Relaxed structures from a DFT study of Cu on Mg's site in MgZnO2 (Pmc21)

They can include metastable forms and reference structures, such as a clean host or a free molecule. Learned potentials proposed many of the starting structures, and made any amorphous part.

A periodic cell (CuMg15O32Zn16, charge +3, net moment 2 μB), relaxed in HSE06 with forces of up to 0.20 eV/Å left:
64
Lattice="-6.5291 5.614 5.1527 -6.5291 5.614 -5.1527 -6.5291 -5.614 5.1527" pbc="T T T"
Mg -9.787 4.658 -2.575
Mg -6.527 4.67 -2.541
O -8.148 3.759 -2.001
O -4.905 3.759 -2.001
O -9.785 6.547 -1.981
Mg -9.768 0.921 -0.024
Mg -3.284 0.92 -0.025
Mg -6.526 0.97 0.004
Zn -8.156 3.744 -0.015
Zn -4.897 3.744 -0.016
Zn -11.449 3.804 -0.027
Mg -13.055 6.59 0.018
Mg -9.796 6.562 0.018
Zn -11.341 9.34 -0.033
O -13.056 10.424 0.538
O -11.537 1.815 0.564
O -8.182 1.875 0.595
O -4.87 1.875 0.595
O -13.056 4.704 0.613
O -9.809 4.664 0.588
O -6.526 4.696 0.618
O -11.424 7.507 0.586
Mg -9.794 -0.956 2.578
Mg -6.526 -0.959 2.559
Zn -14.674 1.866 2.649
Zn -11.436 1.866 2.649
Zn -8.164 1.877 2.566
Zn -4.888 1.876 2.566
Mg -6.527 4.618 2.581
Mg -13.055 4.668 2.596
Mg -9.795 4.66 2.567
Zn -14.674 7.489 2.58
Zn -11.436 7.489 2.58
O -8.155 -1.862 3.172
O -4.897 -1.862 3.172
O -13.055 0.922 3.189
O -9.796 0.933 3.172
O -6.526 0.932 3.177
O -14.691 3.728 3.151
O -11.419 3.728 3.151
O -8.159 3.747 3.165
O -4.893 3.747 3.165
O -16.315 6.533 3.172
O -13.055 6.54 3.186
O -9.795 6.533 3.172
Cu -6.526 -4.665 5.145
Zn -8.133 -1.81 5.125
Zn -14.672 3.744 5.148
Zn -11.439 3.744 5.148
Zn -8.241 3.726 5.12
Mg -13.055 0.949 5.165
Mg -9.786 0.948 5.17
O -8.044 -3.799 5.716
O -9.773 -0.951 5.741
O -8.157 1.893 5.739
O -13.056 4.7 5.743
O -14.679 1.856 5.756
O -11.431 1.856 5.756
O -16.305 4.691 5.757
O -9.806 4.691 5.757
Mg -9.786 -0.955 7.72
Zn -14.762 1.912 7.707
Zn -11.348 1.912 7.707
O -13.055 0.94 8.459

A periodic cell (CuMg15O32Zn16, charge +3), relaxed in DD-RSH-CAM with forces of up to 0.20 eV/Å left:
64
Lattice="-6.5291 5.614 5.1527 -6.5291 5.614 -5.1527 -6.5291 -5.614 5.1527" pbc="T T T"
Mg -9.777 4.654 -2.563
O -8.188 3.724 -1.948
O -4.87 3.724 -1.948
Mg -6.529 4.646 -1.851
O -9.814 6.497 -1.911
Zn -11.121 9.161 -0.164
Mg -9.783 0.892 -0.01
Mg -6.529 0.927 0.001
Mg -3.275 0.892 -0.01
Zn -8.257 3.645 0.049
Zn -4.801 3.645 0.049
Zn -11.391 3.831 -0.02
Mg -13.058 6.528 0.032
Mg -9.788 6.513 0.046
O -6.529 4.694 0.395
Cu -13.058 1.562 0.504
O -8.173 1.796 0.606
O -4.885 1.796 0.606
O -13.058 4.624 0.634
O -9.791 4.676 0.643
O -11.427 7.454 0.601
O -11.357 1.879 0.663
Mg -6.529 4.52 2.425
Mg -9.81 -0.96 2.59
Mg -6.529 -0.962 2.597
Zn -8.144 1.775 2.574
Zn -4.914 1.775 2.574
Mg -16.303 4.661 2.582
Mg -13.058 4.651 2.615
Mg -9.813 4.661 2.582
Zn -14.665 7.469 2.602
Zn -11.451 7.469 2.602
Zn -14.781 1.887 2.743
Zn -11.335 1.886 2.742
O -13.058 0.965 3.14
O -8.159 3.714 3.106
O -4.899 3.714 3.106
O -8.165 -1.873 3.179
O -4.893 -1.873 3.18
O -9.773 0.883 3.242
O -6.529 0.883 3.229
O -14.699 3.758 3.216
O -11.417 3.757 3.216
O -16.312 6.51 3.193
O -13.058 6.514 3.188
O -9.804 6.51 3.193
Zn -8.466 3.547 4.989
Zn -8.196 -1.783 5.132
Mg -9.799 0.899 5.199
Mg -13.058 1.039 5.175
Zn -14.655 3.765 5.196
Zn -11.461 3.765 5.196
O -8.231 -3.735 5.817
O -9.795 -0.938 5.796
O -8.159 1.84 5.754
O -14.699 1.858 5.761
O -11.417 1.858 5.762
O -16.341 4.667 5.774
O -13.058 4.692 5.795
O -9.775 4.667 5.774
Zn -14.834 1.92 7.715
Zn -11.282 1.92 7.715
O -13.058 0.862 8.26
O -13.06 0.328 9.549

A periodic cell (CuMg15O32Zn16, charge +3, net moment 2 μB), relaxed in DD-RSH-CAM with forces of up to 0.10 eV/Å left:
64
Lattice="-6.5291 5.614 5.1527 -6.5291 5.614 -5.1527 -6.5291 -5.614 5.1527" pbc="T T T"
Mg -9.761 4.68 -2.557
O -8.187 3.719 -1.957
O -4.87 3.719 -1.957
O -9.812 6.506 -1.901
Mg -6.529 4.647 -1.834
Zn -11.098 9.139 -0.163
Mg -9.78 0.913 0.014
Mg -6.529 0.92 0.01
Mg -3.278 0.913 0.014
Zn -8.277 3.638 0.033
Zn -4.781 3.638 0.033
Zn -11.39 3.803 0.018
Mg -13.058 6.525 0.036
Mg -9.784 6.504 0.04
O -6.529 4.677 0.364
Cu -13.058 1.521 0.579
O -8.157 1.801 0.608
O -4.901 1.801 0.608
O -13.058 4.639 0.634
O -11.419 7.444 0.608
O -11.297 1.915 0.701
O -9.781 4.685 0.65
Mg -6.529 4.398 2.36
Mg -6.529 -0.954 2.623
Mg -9.826 -0.934 2.595
Zn -8.153 1.761 2.573
Zn -4.904 1.761 2.573
Mg -13.058 4.646 2.607
Mg -16.305 4.666 2.585
Mg -9.811 4.666 2.585
Zn -14.65 7.462 2.605
Zn -11.466 7.461 2.605
Zn -14.785 1.906 2.721
Zn -11.33 1.906 2.721
O -13.058 0.966 3.15
O -8.17 3.698 3.11
O -4.888 3.698 3.11
O -8.178 -1.848 3.192
O -4.879 -1.848 3.192
O -6.529 0.895 3.235
O -14.701 3.776 3.226
O -11.415 3.776 3.226
O -16.316 6.518 3.207
O -13.058 6.505 3.199
O -9.799 6.518 3.207
O -9.775 0.892 3.252
Zn -8.489 3.525 4.99
Zn -8.197 -1.811 5.171
Mg -9.803 0.89 5.193
Mg -13.058 1.044 5.175
Zn -14.65 3.786 5.187
Zn -11.466 3.786 5.188
O -9.806 -0.929 5.803
O -8.168 1.83 5.761
O -14.704 1.871 5.762
O -11.412 1.871 5.762
O -16.345 4.671 5.778
O -13.058 4.692 5.82
O -9.771 4.671 5.778
O -8.29 -3.698 5.854
Zn -14.941 2.007 7.671
Zn -11.175 2.007 7.671
O -13.058 0.735 8.189
O -13.059 0.241 9.38

A periodic cell (CuMg15O32Zn16, charge +2, net moment 3 μB), relaxed in DD-RSH-CAM with forces of up to 0.21 eV/Å left:
64
Lattice="-6.5291 5.614 5.1527 -6.5291 5.614 -5.1527 -6.5291 -5.614 5.1527" pbc="T T T"
Mg -6.525 4.686 -2.563
O -8.154 3.78 -1.992
O -4.894 3.783 -1.991
O -9.798 6.534 -1.969
Zn -11.257 3.617 -0.099
Mg -9.742 0.901 -0.024
Mg -3.312 0.902 -0.023
Cu -13.054 0.968 0.024
Mg -6.527 0.987 0.027
Zn -8.135 3.762 0
Zn -4.926 3.761 0.001
Mg -9.807 6.572 0.002
Zn -11.376 9.379 -0.02
O -11.449 1.768 0.53
O -8.177 1.882 0.582
O -4.877 1.882 0.582
O -9.834 4.685 0.6
O -6.528 4.72 0.643
O -11.431 7.508 0.588
O -13.049 10.435 0.559
O -13.015 4.767 0.685
Mg -6.521 -0.932 2.541
Mg -9.791 -0.933 2.568
Mg -3.258 -0.938 2.567
Zn -14.705 1.854 2.62
Zn -11.411 1.857 2.616
Zn -8.165 1.885 2.566
Zn -4.886 1.884 2.567
Mg -16.312 4.663 2.577
Mg -9.8 4.663 2.575
Mg -6.525 4.653 2.607
Zn -14.677 7.504 2.585
Zn -11.432 7.505 2.588
Mg -13.061 4.689 2.763
O -4.904 -1.873 3.147
O -8.141 -1.868 3.158
O -13.056 0.935 3.16
O -9.786 0.925 3.182
O -6.526 0.926 3.166
O -14.691 3.737 3.152
O -11.424 3.74 3.151
O -8.162 3.772 3.163
O -4.888 3.77 3.165
O -16.308 6.531 3.172
O -9.799 6.533 3.172
O -13.054 6.564 3.213
Zn -8.358 -2.01 5.053
Mg -13.055 0.942 5.129
Mg -6.53 1.087 5.102
Zn -8.203 3.77 5.131
Mg -9.775 0.964 5.153
Zn -14.688 3.721 5.163
Zn -11.423 3.723 5.163
O -8.138 -3.835 5.69
O -14.679 1.834 5.747
O -11.433 1.835 5.743
O -8.153 1.901 5.737
O -13.056 4.699 5.718
O -9.752 -0.923 5.754
O -16.299 4.684 5.763
O -9.809 4.687 5.761
Zn -14.72 1.855 7.71
Zn -11.384 1.856 7.707
O -13.051 0.933 8.483

A periodic cell (CuMg15O32Zn16, charge +1, net moment 2 μB), relaxed in DD-RSH-CAM with forces of up to 0.22 eV/Å left:
64
Lattice="-6.5291 5.614 5.1527 -6.5291 5.614 -5.1527 -6.5291 -5.614 5.1527" pbc="T T T"
Mg -9.789 4.67 -2.575
Mg -6.516 4.681 -2.572
O -8.144 3.772 -2.008
O -4.897 3.769 -1.999
O -9.79 6.536 -1.968
Mg -9.773 0.916 -0.021
Mg -3.296 0.941 -0.016
Cu -13.075 0.968 0.018
Mg -6.534 0.953 -0.002
Zn -8.152 3.748 -0.006
Zn -11.44 3.76 -0.015
Zn -4.898 3.753 0.001
Mg -13.052 6.567 -0.003
Mg -9.796 6.556 0.01
Zn -11.375 9.355 -0.02
O -11.489 1.773 0.537
O -8.176 1.863 0.581
O -4.9 1.867 0.584
O -13.055 4.691 0.607
O -9.805 4.671 0.594
O -6.528 4.71 0.628
O -11.427 7.488 0.585
O -13.016 10.423 0.552
Mg -9.786 -0.943 2.578
Mg -6.522 -0.939 2.562
Zn -14.703 1.875 2.61
Zn -11.427 1.86 2.608
Zn -8.156 1.872 2.573
Zn -4.897 1.87 2.575
Mg -6.519 4.649 2.593
Mg -13.053 4.669 2.582
Mg -9.794 4.658 2.565
Zn -14.677 7.489 2.58
Zn -11.431 7.489 2.581
O -8.15 -1.855 3.161
O -4.896 -1.862 3.163
O -13.064 0.928 3.17
O -9.798 0.929 3.177
O -6.528 0.922 3.179
O -14.684 3.75 3.161
O -11.422 3.739 3.15
O -8.156 3.765 3.164
O -4.884 3.762 3.159
O -16.313 6.528 3.172
O -13.055 6.534 3.18
O -9.795 6.526 3.175
Zn -8.159 -1.833 5.14
Mg -13.057 0.946 5.143
Zn -8.182 3.75 5.135
Mg -9.787 0.96 5.156
Zn -14.673 3.737 5.16
Zn -11.425 3.744 5.153
O -8.147 -3.771 5.707
O -9.785 -0.914 5.747
O -8.147 1.883 5.735
O -13.048 4.695 5.749
O -14.679 1.843 5.763
O -11.434 1.852 5.757
O -16.304 4.687 5.762
O -9.787 4.7 5.757
Mg -9.781 -0.952 7.715
Zn -14.724 1.887 7.741
Zn -11.387 1.881 7.736
O -13.049 0.918 8.473

A periodic cell (CuMg15O32Zn16, net moment 1 μB), relaxed in DD-RSH-CAM with forces of up to 0.14 eV/Å left:
64
Lattice="-6.5291 5.614 5.1527 -6.5291 5.614 -5.1527 -6.5291 -5.614 5.1527" pbc="T T T"
Mg -9.791 4.668 -2.575
Mg -6.526 4.663 -2.578
O -8.159 3.76 -1.992
O -4.894 3.76 -1.991
O -9.79 6.533 -1.969
Mg -9.788 0.947 -0.004
Mg -6.526 0.954 -0.001
Mg -3.265 0.951 -0.004
Zn -11.424 3.746 -0.001
Zn -8.158 3.746 0.003
Zn -4.894 3.748 0.004
Mg -13.055 6.566 0.001
Mg -9.789 6.564 0.001
Zn -11.413 9.356 -0.002
O -11.396 1.869 0.595
O -8.157 1.857 0.584
O -4.896 1.859 0.583
O -13.054 4.698 0.607
O -9.79 4.699 0.604
O -6.527 4.7 0.611
O -11.421 7.468 0.585
O -13.05 10.28 0.61
Mg -9.791 -0.945 2.58
Mg -6.525 -0.948 2.571
Zn -14.69 1.875 2.578
Zn -11.423 1.872 2.58
Zn -8.158 1.869 2.576
Zn -4.893 1.869 2.574
Mg -13.054 4.669 2.576
Mg -9.788 4.669 2.572
Mg -6.526 4.666 2.582
Zn -14.687 7.486 2.577
Zn -11.425 7.486 2.577
O -8.158 -1.851 3.158
O -4.894 -1.853 3.16
O -13.058 0.918 3.179
O -9.79 0.92 3.184
O -6.524 0.918 3.183
O -14.687 3.763 3.16
O -11.421 3.762 3.16
O -8.158 3.758 3.157
O -4.894 3.757 3.158
O -16.321 6.533 3.18
O -13.056 6.535 3.182
O -9.791 6.535 3.181
Cu -6.538 -4.657 5.1
Zn -8.159 -1.858 5.149
Mg -13.055 0.952 5.153
Mg -9.792 0.953 5.154
Zn -14.684 3.747 5.154
Zn -11.422 3.748 5.154
Zn -8.163 3.744 5.15
O -8.179 -3.74 5.737
O -14.687 1.859 5.738
O -11.424 1.861 5.739
O -8.16 1.857 5.738
O -9.792 -0.911 5.758
O -16.317 4.698 5.762
O -13.054 4.702 5.755
O -9.788 4.7 5.76
Mg -9.793 -0.948 7.725
Zn -14.697 1.879 7.729
Zn -11.417 1.878 7.731
O -13.059 0.927 8.348

A periodic cell (CuMg15O32Zn16, charge -1), relaxed in DD-RSH-CAM with forces of up to 0.15 eV/Å left:
64
Lattice="-6.5291 5.614 5.1527 -6.5291 5.614 -5.1527 -6.5291 -5.614 5.1527" pbc="T T T"
Mg -9.789 4.675 -2.575
Mg -6.525 4.684 -2.562
O -8.166 3.757 -1.987
O -4.886 3.754 -1.986
O -9.791 6.533 -1.965
Cu -13.062 0.89 0.006
Mg -6.524 0.945 -0.008
Mg -3.254 0.949 -0.002
Mg -9.8 0.951 -0.001
Zn -11.423 3.748 0.004
Zn -8.168 3.734 0.002
Zn -4.884 3.736 0.003
Mg -9.789 6.567 -0.005
Zn -11.423 9.364 -0.003
O -8.146 1.842 0.577
O -4.904 1.845 0.578
O -11.297 1.943 0.639
O -13.056 4.713 0.601
O -9.774 4.716 0.609
O -6.527 4.658 0.592
O -11.415 7.461 0.58
O -13.055 10.152 0.665
Mg -9.794 -0.939 2.578
Mg -6.525 -0.942 2.58
Zn -14.668 1.872 2.571
Zn -11.442 1.87 2.571
Zn -8.169 1.864 2.566
Zn -4.883 1.862 2.567
Mg -13.053 4.674 2.566
Mg -9.794 4.671 2.571
Mg -6.525 4.661 2.572
Zn -14.689 7.492 2.565
Zn -11.421 7.489 2.566
O -8.167 3.749 3.15
O -8.161 -1.841 3.153
O -4.891 -1.843 3.156
O -13.056 0.926 3.244
O -9.789 0.919 3.188
O -6.527 0.928 3.18
O -4.886 3.747 3.151
O -14.681 3.779 3.167
O -11.428 3.777 3.17
O -16.31 6.537 3.18
O -13.057 6.541 3.176
O -9.798 6.538 3.179
Mg -9.795 0.952 5.147
Mg -6.526 0.958 5.149
Zn -8.157 3.749 5.149
Zn -14.688 3.752 5.15
Zn -8.158 -1.866 5.154
Mg -13.054 0.946 5.227
Zn -11.423 3.753 5.152
O -8.167 1.845 5.731
O -14.707 1.878 5.722
O -11.402 1.879 5.723
O -8.285 -3.671 5.791
O -9.805 -0.898 5.762
O -16.316 4.696 5.762
O -13.056 4.701 5.764
O -9.792 4.695 5.762
Mg -9.789 -0.943 7.724
Zn -14.685 1.874 7.737
Zn -11.425 1.873 7.739
O -13.055 0.92 8.11

A periodic cell (CuMg15O32Zn16, charge +3, net moment 4 μB), relaxed in DD-RSH-CAM with forces of up to 0.16 eV/Å left:
64
Lattice="-6.5291 5.614 5.1527 -6.5291 5.614 -5.1527 -6.5291 -5.614 5.1527" pbc="T T T"
Mg -9.765 4.667 -2.584
Mg -6.524 4.672 -2.544
O -8.156 3.773 -1.99
O -4.889 3.764 -1.995
O -9.804 6.526 -1.928
Mg -9.684 0.894 -0.067
Mg -3.376 0.874 -0.09
Zn -11.431 3.87 -0.062
Mg -6.534 0.974 -0.024
Zn -8.163 3.747 -0.025
Zn -4.894 3.754 -0.034
Zn -11.414 9.361 0.037
Mg -9.84 6.534 0.07
O -11.435 1.821 0.219
Mg -13.056 6.585 0.186
O -4.9 1.848 0.608
O -8.157 1.86 0.59
O -6.524 4.635 0.607
O -13.059 4.687 0.616
O -9.801 4.669 0.61
O -11.428 7.488 0.591
O -13.056 10.32 0.646
Mg -6.522 -1.052 2.513
Zn -8.283 1.97 2.526
Zn -4.626 2.034 2.488
Mg -6.532 4.618 2.53
Mg -9.809 -0.939 2.571
Mg -16.312 4.69 2.575
Mg -13.055 4.661 2.593
Mg -9.792 4.662 2.566
Zn -14.672 7.517 2.594
Zn -11.437 7.51 2.579
O -8.165 -1.856 3.133
O -4.883 -1.853 3.132
Zn -11.417 1.871 3.144
O -9.793 6.54 3.127
O -16.319 6.55 3.145
O -9.763 0.913 3.224
Zn -14.661 1.872 3.16
O -14.696 3.768 3.177
O -11.421 3.766 3.177
O -8.159 3.78 3.187
O -4.894 3.776 3.188
O -13.052 6.535 3.164
O -6.699 0.828 3.276
O -13.043 0.892 3.293
Cu -6.53 -4.893 4.879
Zn -8.156 -1.748 5.094
Mg -9.737 0.922 5.216
Zn -8.169 3.738 5.176
Zn -14.694 3.81 5.192
Zn -11.416 3.804 5.188
Mg -13.049 0.887 5.299
O -8.166 -3.796 5.373
O -14.707 1.869 5.626
O -11.397 1.868 5.636
O -13.053 4.729 5.747
O -9.786 -0.949 5.772
O -8.154 1.872 5.764
O -16.326 4.713 5.768
O -9.785 4.709 5.768
Zn -14.739 1.893 7.646
Zn -11.369 1.897 7.649
O -13.055 0.955 8.141

A periodic cell (CuMg15O32Zn16, charge +3, net moment 2 μB), relaxed in HSE06 with forces of up to 0.16 eV/Å left:
64
Lattice="-6.5291 5.614 5.1527 -6.5291 5.614 -5.1527 -6.5291 -5.614 5.1527" pbc="T T T"
Mg -9.771 4.679 -2.556
O -8.194 3.713 -1.974
O -4.864 3.713 -1.974
Mg -6.529 4.644 -1.861
O -9.811 6.512 -1.905
Zn -11.118 9.158 -0.153
Mg -9.779 0.912 0.008
Mg -6.529 0.925 0.01
Mg -3.278 0.912 0.008
Zn -8.282 3.642 0.02
Zn -4.776 3.642 0.02
Zn -11.409 3.791 0.019
Mg -13.058 6.537 0.035
Mg -9.79 6.515 0.045
O -6.529 4.676 0.358
Cu -13.058 1.509 0.554
O -8.157 1.81 0.61
O -4.901 1.81 0.61
O -13.058 4.654 0.636
O -9.789 4.679 0.64
O -11.427 7.46 0.613
O -11.296 1.909 0.697
Mg -6.529 4.396 2.347
Mg -6.529 -0.958 2.622
Mg -9.816 -0.935 2.597
Zn -8.153 1.77 2.576
Zn -4.904 1.77 2.576
Mg -13.058 4.643 2.611
Mg -16.307 4.651 2.583
Mg -9.809 4.651 2.583
Zn -14.65 7.46 2.601
Zn -11.466 7.46 2.601
Zn -14.776 1.898 2.712
Zn -11.34 1.898 2.712
O -8.163 3.704 3.119
O -4.895 3.704 3.119
O -8.172 -1.853 3.199
O -4.886 -1.853 3.199
O -9.775 0.898 3.248
O -6.529 0.9 3.229
O -13.058 0.968 3.151
O -14.698 3.767 3.227
O -11.418 3.767 3.227
O -16.315 6.509 3.199
O -13.058 6.509 3.196
O -9.801 6.509 3.199
Zn -8.468 3.544 4.999
Zn -8.178 -1.823 5.172
Mg -9.797 0.901 5.198
Mg -13.058 1.041 5.173
Zn -14.651 3.777 5.189
Zn -11.465 3.777 5.189
O -9.798 -0.935 5.793
O -8.16 1.846 5.765
O -14.701 1.867 5.777
O -11.415 1.867 5.777
O -16.344 4.672 5.779
O -13.058 4.69 5.816
O -9.772 4.672 5.779
O -8.291 -3.704 5.85
Zn -14.949 2.01 7.679
Zn -11.166 2.01 7.68
O -13.058 0.739 8.229
O -13.058 0.24 9.438
